Simulation summary

r2SCAN+U run on FeO6OsSr2 in No. 123 finished: crystallographic density Dx = 7.01 g cm⁻³, E_hull (compound itself excluded from the hull) = 48 meV per atom